According to transition-state theory on r2SCAN+rVV10 (no better than guessing on published processes), the initial uptake of HfCl4 after the inhibitor benzotriazole (100 Pa; a layer with a one-molecule gap in each cell wherever it stays) on bare Cu(111) versus amorphous SiO2 with 4.1 OH per nm² (precursor at 10 Pa) (remark: this method missed its lab check on sticking probabilities; first steps on ideal surfaces, not a film's selectivity; one patch of a glass that a learned potential made; the slab has a lower form; this approach missed its lab check on selectivity; uptake on Cu(111) may be too high; uptake on SiO2 may be too low) has a lg of the substrate-to-substrate uptake rate ratio, Cu(111) divided by SiO2, T = 150 °C of 0.0.